First-principles data

At the r2SCAN+rVV10 level, the reaction Si-N + HF → Si-F + H-N of one molecule with one Si-N bond in hydrogenated amorphous silicon carbonitride (SiCN:H) with 39% H (modelled as Si36N22C28H54) (at one 1.79 Å bond picked for a low product, with the attacked Si bonded to 4 N, and the leaving N to 3 Si at angles of 112° and 127° to the bond) (remark: this method missed its lab check on reaction energies; the glass is a bond-switching model; the molecule splits at another bond first) shows a free energy of reaction (each gas at 1 bar, 25 °C) of -1.71 eV, a free energy of reaction (each gas at 1 bar, 400 °C) of -1.13 eV and a free energy of reaction (each gas at 1 bar, 900 °C) of -0.39 eV.